Calculated properties

| Compound | Symmetry | Case | Functional | Remark | Result |
|---|---|---|---|---|---|
| La/N co-doped BaTiO<sub>3</sub> perovskite (1 La replacing Ba and 1 N replacing O per 8 f.u.) | - | lowest arrangement found, stress-free, space group Cm | r2SCAN+rVV10 | not checked against measurements | greatest distance of any O atom from its ideal site 0.10 Å; greatest distance of any N atom from its ideal site 0.09 Å |
| Dy<sub>2</sub>O<sub>3</sub> | Ia-3 | Pd<sub>i</sub> center | DD-RSH-CAM | a lower state may be missing; this method missed its lab check on levels | zero-phonon line energy E<sub>ZPL</sub> for capture of an electron by the defect with charge +2 3.83 eV; relaxation energy for electron capture in charge state +2 1.36 eV; average vibrational quantum for electron capture by a centre of charge +2 61 meV; lower bound on the Huang–Rhys factor S for electron capture in charge state +2 22.4; classical nonradiative multiphonon (NMP) barrier for electron capture in charge state +2 1.12 eV; photoluminescence peak energy for radiative recombination of a conduction-band electron with the defect in charge state +2 2.47 eV |
| clean (100) surface of aluminum | - | recoil ejection of Al from the surface, kick along the outward normal to the Al atom, which has 12 Al-Al bonds to the surface and lies 2.03 Å below the highest atom, 1.27 nm² cell at 0 K, one trajectory after a recoil of 12.36 eV | r2SCAN molecular dynamics | - | change in potential energy ΔU at t = 118.74 fs 8.20 eV; change in potential energy ΔU at t = 135.32 fs 8.74 eV |
| BN | F-43m | Be<sub>B</sub>-C<sub>N</sub> complex, in its lowest form at each charge | DFT-r2SCAN | not checked against measurements | lowest principal elastic dipole moment at charge -1 and E<sub>F</sub> = E<sub>v</sub> (positive sign: defect expands the lattice) 7.5 eV; second-largest principal value of the elastic dipole tensor P<sub>ij</sub> at q = -1 with the Fermi level at the valence band edge (positive sign for expansion) 13.8 eV; maximum eigenvalue of the elastic dipole tensor P<sub>ij</sub> for q = -1 and E<sub>F</sub> = E<sub>VBM</sub> (positive = expansive) 13.8 eV |
| α-cristobalite SiO<sub>2</sub>(101) surface with 4.9 single silanol groups/nm² | - | reaction O-Ga(NMe2)2* + H2O → O-Ga(NMe2)(OH)* + HNMe2 (co-reactant's ligand exchange; following O-H* + Ga(NMe2)3 → O-Ga(NMe2)2* + HNMe2; the grafted Ga is bonded to one O and one OH of the surface), 1.63 nm² cell | r2SCAN+rVV10 | - | ZPE contribution to E<sub>a</sub> (from the adsorbed state) -0.07 eV; ΔZPE‡ relative to the separated reactants 0.03 eV; ΔE<sub>ZPE</sub> for reactant adsorption before reaction 0.11 eV; ZPE correction to the reaction energy from separated reactants to separated products 0.05 eV |
| Sc in place of one Pd atom 2.3 Å below the Pd(111) surface | - | - | rev-vdW-DF2 | this method missed its lab check on pure metals | E<sub>sub</sub> (Sc replacing Pd, solid Sc and Pd as references) -4.11 eV; energy of the impurity at this site relative to the same kind of site 4.5 Å deep (negative means more stable here) -0.29 eV |
| bilayer of GaSe-type Ga2SeTe (Se-Ga-Ga-Te from the bottom) on ZrSe2 in AbC BaaB stacking | - | sites lettered from the bottom, anions in capitals, strained to a common lattice | DFT (LDA) | not checked against measurements; rough, as the gap is nearly or fully closed | energy relative to AbC AccA stacking 19.52 meV per unit cell; interlayer separation measured between the facing planes of atoms 3.019 Å; potential step (top vacuum minus bottom vacuum) 488.3 mV; wavenumber of the rigid-layer shear mode 11.8 cm⁻¹; rigid-layer compressional mode frequency 27.6 cm⁻¹ |
| GaP | F-43m | interstitial Cu at the Ga core of the Lomer edge dislocation, Burgers vector 1/2⟨110⟩, line along ⟨110⟩, glide plane (001), core structure: 5/7 ring, one defect per 15.4 Å of line | dielectric-dependent r2SCAN hybrid on r2SCAN geometries | the same calculation in r2SCAN missed its lab check in Si; may be much too strong, as the cell's other dislocations add to the shear; includes the potential of a charged line, which depends on the cell; the crystal between the cell's cores is strongly sheared | E<sub>b</sub> to the dislocation (q = +1, E<sub>b</sub> > 0 attractive) 1.06 eV |